Computed values

formula & space group & system & functional & remark & result \\
\hline
amorphous mixed oxide of indium, gallium and zinc in the atomic proportions 1:3:6 & - & O atom (bonded to 1 In, 1 Ga and 2 Zn; to 1 Ga and 2 Zn without the defect; 3.29 Å from the defect) at interstitial H (charge +1; as a hydroxyl; nearest metals Ga at 2.2 Å, Zn at 2.3 Å, Zn at 2.3 Å, Zn at 2.7 Å and Zn at 2.8 Å) & r²SCAN & such values missed their lab check; a learned potential made the glass; includes a lasting rearrangement of the glass & electric quadrupole coupling constant C_Q of the O-17 nucleus -2.13 MHz; asymmetry parameter of the nuclear quadrupole interaction 0.79 \\
an interstitial O2 molecule in amorphous In-Ga-Zn oxide (In:Ga:Zn = 1:1:2) & - & charge 0, as a triplet O2 molecule, with O bonded to Zn at 2.38 Å, Zn at 2.41 Å, and O bonded to no metal & r²SCAN & a learned potential made the glass & O–O bond length 1.221 Å; highest harmonic frequency from a partial Hessian of the defect atoms only 1458 cm⁻¹; Bader charge averaged over those O atoms -0.11 e \\
c-silicon & - & Se–Cl complex ($\mathrm{Se_{Si}}$–$\mathrm{Cl_{i}}$), net spin 0 μB at charge +1 and 1 μB at charge 0 & r²SCAN & it has rearranged away from the named sites; depends on the cell's size; such barriers missed their lab check, and real ones can be far lower & classical thermal barrier for electron capture from the 1D configuration-coordinate model, starting charge state +1 0.03 eV; Marcus-theory energy barrier to electron capture, initial charge +1 0.02 eV \\
elementary step CH$_{3}$CH$_{2}$OH* → CH$_{3}$CHOH* + H* on PF$_{3}$-covered Ru(0001) with 2.9 preadsorbed PF$_{3}$ per nm² & - & 1.02 nm² cell & harmonic transition-state theory on rev-vdW-DF2 & this method missed its lab check on clean surfaces' barriers; any barrier to entering the layer is left out & log10(s$_{r}$) at 300 °C, with s$_{r}$ the reactive sticking coefficient without blocking by the layer -0.8 \\
β-Si$_{3}$N$_{4}$(0001) (clean surface) & - & etch step Br2(g) → Br (on 1 N and 1 Si) + Br (on 1 Si) (Br2 breaking its Br-Br bond), 1.50 nm² cell & HSE06-D3(BJ)//r2SCAN+rVV10 & not checked against measurements; a lower path may exist; the surface is metastable, as it has a lower form & energy barrier from the adsorbed reactants to the transition state 0.54 eV; barrier height relative to the separated reactants -0.92 eV; backward activation energy E$_{a}$,b 0.89 eV \\
In_As near the HfO$_{2}$/InAs(001) interface with In termination of the InAs & - & 5.0 Å into the InAs from interface 2, the lower cation-terminated (001) face of InAs against HfO2, at a site bonded to 4 In & HSE & one site in one model & total spin magnetisation in charge state +2 0.00 μ_B; In–In bond length, the shortest bond of the In atom, in charge state +2 2.756 Å; q$_{IAO}$(In), charge state +2 0.16 e \\
HfZrO4 & Pc & Mg on Hf's site next to a vacancy of O, on the O site with 2 Hf + 1 Zr neighbours at a mean 2.11 Å, net spin 0 μB at charge 0 and 1 μB at charge -1 & r²SCAN & the host also self-traps holes; such values missed their lab check & spectral width of the emission at T = 0 K (h⁺ capture, initial q = -1) 0.51 eV \\
elementary step HCOOH* → CHOH* + O* on N(CH$_{3}$)$_{2}$-covered Mo(110) with 4.5 preadsorbed N(CH$_{3}$)$_{2}$ per nm² & - & 1.12 nm² cell & RPBE//rev-vdW-DF2 & the layer rearranges into a higher form than its reference, and a lower one may exist; the reactant is unbound in this method, so this means little & E$_{a}$ from the adsorbed reactant 0.33 eV \\